[r2SCAN+U] Mn2Cr5O12 (P-1, no. 2): magnetic moment = 1.05 μB/atom
[r2SCAN+U] scheelite-type calcium molybdate: theoretical density = 4.27 g/cm^3, energy above the lowest-energy combination of other phases = -185 meV atom⁻¹; vs lab value: density 4255 kg/m³ (tetragonal 4/m, single crystal)
[r2SCAN] LiSrZr2F11 (Cm, no. 8): theoretical density = 3.59 g/cm^3, energy above the lowest-energy combination of other phases = 44 meV atom⁻¹, cohesive energy = 5.59 eV/atom
[PBE] Ti3PtB4 (Pmmm, no. 47): shear modulus μ = 176.9 GPa, Young's modulus (Y) = 423 GPa
[r2SCAN] LiLuOF2 (Pbcm): calculated band-gap energy = 5.46 eV
[r2SCAN] CrSiO3(OH) (Pm, no. 6): volume per atom = 7.8 Å³/atom
[r2SCAN] Ba4CaCu2O6(CO3) (Amm2): theoretical density = 5.33 g/cm^3, energy above the lowest-energy combination of other phases = -5 meV atom⁻¹, cohesive energy = 5.32 eV/atom
[r2SCAN] MgMn2H4 (Fd-3m, no. 227): maximum local moment m_max = 2.36 μ_B, saturation magnetization = 1.11 T, spin polarization ratio at the Fermi energy (absolute value) = 41 %, energy of the lowest non-ferromagnetic order relative to the ferromagnetic state = 7 meV per magnetic atom
[r2SCAN] Cs2Pt3Te2O12 (C2/m, no. 12): theoretical density = 5.56 g/cm^3, energy above the lowest-energy combination of other phases = 26 meV atom⁻¹, cohesive energy = 4.03 eV/atom
[r2SCAN] MnRh2S4 (Fd-3m, no. 227): volume per atom = 17.9 Å³/atom
[rev-vdW-DF2] Pt2SeBr2 (I-4m2, no. 119): volume per atom = 24.8 Å³/atom
[PBE] ScZrRu2Ge2 (P-62m, no. 189): calculated band-gap energy = 0.00 eV